compound, space group, system, method, remark, result
(10-10)-oriented In3Se surface, "R-3m, no. 166", t_film = 4.5 Å, DFT (r2SCAN), -, density of states within about 0.2 eV of the Fermi level 0.249 states/eV per atom
(100)-oriented Pb2CdSSe2 surface, "I4mm, no. 107", t_film = 8.4 Å, DFT (r2SCAN), -, electron affinity 3.61 eV
TiCoSi, "P-62m, no. 189", "Mg_{Ti} center, 16.7% Mg substitution", LAK, -, reflectance at 589 nm 55.12 %; refractive index at 589 nm 3.553; extinction coefficient at 589 nm 3.308; refractive index at 193 nm 1.990; extinction coefficient at 193 nm 1.957
InVO4, Cmcm, "Ga substituting for V, 1 in 6", r²SCANh, -, calculated widest gap near the Fermi level 2.398 eV; calculated gap between filled and empty levels 2.398 eV; net spin moment of the cell 2 μB; largest spin moment on one atom 0.825 μB
NaSr2LaS4, "P2/m, no. 10", "neutral Va_{Sr} center (site 2 of 2), 32-atom host supercell", HLE16, -, net spin moment of the cell 2.001 μB; largest spin moment on one atom 0.324 μB
Fe4Co3NiB4, Amm2, "neutral Fe vacancy (site 2 of 3), 36-atom cell", hybrid DFT (HSE06), "doubtful: the cells may be in different spin or electronic states, so their differences needn't come from the stated change", density of states within about 0.4 eV of the Fermi level 0.268 states/eV per atom; spin polarisation near the Fermi level -12.08 %; net spin moment of the cell 44.39 μB; largest spin moment on one atom 3.048 μB
CuCrO2, Cmcm, -, DFT-PBEsol, -, lattice constant a 2.958 Å; lattice constant b 4.923 Å; lattice constant c 11.49 Å
Y2Ni2Sn, "Immm, no. 71", -, DFT (r2SCAN), -, density of states within about 0.2 eV of the Fermi level 0.669 states/eV per atom
HfZr3Pd2, "P4mm, no. 99", -, DFT-PBEsol, -, density of states within about 0.2 eV of the Fermi level 0.685 states/eV per atom; shear modulus (Hill average) 54.83 GPa; Young's modulus (Hill average) 145.4 GPa; elastic constant C11 218.2 GPa; elastic constant C12 99.59 GPa; elastic constant C13 114.2 GPa
Fe5Co2Pd2Ni, "P4/mmm, no. 123", "Mn_{Fe} center (next to 4 Co, 4 Fe and 4 Pd), 20% Mn substitution", DFT (r2SCAN), -, lattice constant a 2.760 Å; lattice constant c 16.43 Å; mean distance from the doped site to its 12 nearest neighbours 2.657 Å; change in volume per atom 1.329 %
Ta4WCr, P4/mmm, -, SevenNet-l3i5 (machine-learned potential), -, volume 16.7 Å³/atom
Al3BAsP3, "Cm, no. 8", -, DFT (r2SCAN), doubtful, electron effective mass 0.37 m_e
(010)-oriented Cs4IrO4 surface, "C2/m, no. 12", t_film = 10.0 Å, DFT (r2SCAN), -, largest spin moment on one atom 1.657 μB
SnGeSe2, Pmn21, "Al substituting for Sn, 25% Al", r²SCAN+rVV10, -, lattice constant a 3.923 Å; lattice constant b 11.16 Å; lattice constant c 4.569 Å; mean distance from the doped site to its 3 nearest neighbours 2.454 Å; change in volume per atom -1.752 %
CrMnFeGa, "F-43m, no. 216", "neutral H_{i} center, pure-element reservoirs, 32-atom supercell", hybrid DFT (HSE06), doubtful: it includes the strain energy of another functional's geometry, formation energy 1.02 eV
(101)-oriented Sr2Cu surface, "I4/mcm, no. 140", t_film = 7.7 Å, hybrid DFT (HSE06), doubtful: it includes the strain energy of another functional's geometry, surface energy 0.41 J/m2
SrLaPSe, "R3m, no. 160", "neutral Sr_{La} center, 28-atom host supercell", DFT (r2SCAN), doubtful, net spin moment of the cell 0.279 μB; largest spin moment on one atom 0.024 μB
Ta6Al7, R-3m, "(10-11) surface, 8.7 Å film", DFT-PBEsol, -, work function 4.05 eV
In2B2As3Sb, Cm, "neutral In-on-Sb antisite, 48-atom cell", WC, -, density of states within about 0.4 eV of the Fermi level 0.139 states/eV per atom
(001)-oriented SnGe2 surface, "I4_1/amd, no. 141", H-terminated 9.0 Å slab, HISS, doubtful: this k-mesh is coarse for a metal, ionization potential 5.10 eV
TiPtSi, Pnma, "Mn substituting for Pt, 1 in 8", r²SCANh, doubtful, calculated gap between filled and empty levels 0.113 eV
Co2AuS4, "I4_1/amd, no. 141", "neutral Va_{Au} center, 28-atom host supercell", r²SCAN+rVV10, -, density of states within about 0.4 eV of the Fermi level 0.505 states/eV per atom
M-dysprosium orthoniobate, -, -, optPBE-vdW, -, magnetic moment 0.83 μB/atom
(010)-oriented Sr2FeTaO6 surface, "P2_1/c, no. 14", t_film = 8.4 Å, hybrid DFT (HSE06), not the ground state, largest spin moment on one atom 4.187 μB